DFT results

crystal; case; functional; remark; result
β-ZrF₄ (1̄11) facet; reaction Zr(hfac)3* + F* → Zr vacancy + ZrF(hfac)3(g) at a top Zr atom (originally bonded to 6 F), 1.80 nm² supercell; HSE06-D3(BJ)//r²SCAN+rVV10; "not checked against measurements; a state may be metastable"; E_des of the etch product 1.88 eV
O loss from GaOI⁺ to give GaI⁺ in the gas phase; -; ωB97M-V//ωB97X-D3(BJ); not checked against measurements; dissociation energy at 0 K 2.61 eV
two-atom system of uncharged Be and Y in free space; lowest potential curve found, separated-atom asymptote set to zero; scalar-relativistic LDA; not checked against measurements; E_int at R = 2.4 Å -0.978 eV
the reaction Mo(NH2)I2* → Mo(NH)I2* + H* on Mo/N-terminated β-Mo2N(001); -; rev-vdW-DF2; "this method missed its lab check; the program warned about an electronic state"; reaction barrier measured from the adsorbed reactant 1.40 eV